Simulation summary

| compound | symmetry | method | volume [Å³ per atom] |
|---|---|---|---|
| NbZrSe$_{2}$Te$_{2}$ | P2/m | r2SCAN+D3(BJ) | 26.0 |
| GaCuPd$_{4}$As | P4/mmm | r2SCAN-L | 15.4 |
| YBrCl2 | P1 | PET-OMat-S+D3(BJ) (machine-learned potential) | 31.6 |
| Sr$_{2}$Se$_{5}$S | P1 | DFT-PBEsol | 27.0 |
| W5TaAl2 | P-4m2 | EAM (force field) | 17.0 |
| Ba3SiO | Imma | optPBE-vdW | 31.1 |
| AlIn$_{2}$Zr | I4/mmm | DFT-HSE06 | 20.6 |
| BaLiN | P4$_{2}$/mmc | DFT (LDA) | 19.5 |
| ZnMg$_{2}$S$_{3}$ | Cc | DFT-PBEsol | 21.4 |
| Ag$_{2}$GeSSe$_{2}$ | Imm2 | DFT-r2SCAN | 24.3 |
| MoV$_{2}$S$_{5}$Te | P3m1 | r2SCAN+rVV10 | 18.9 |
| SrLa$_{2}$CSn | P4/mmm | DFT-r2SCAN | 29.0 |